PdNb2Se6 (C2/m) by r2SCAN+rVV10 -> magnetic moment 0.00 μB per atom